Calculated properties

We ran AM05+U+SOC on NiC2N2SeS (Cm) (remark: doubtful: it includes the strain energy of another functional's geometry) and found that its mixing enthalpy with respect to C2/m NiC2N2S2 and C2/m NiC2N2Se2 is 2.424 meV per atom.